4Hb-TaS2
functional: rVV10
average DOS within approximately ±0.4 eV of the Fermi level: 0.548 states/eV per atom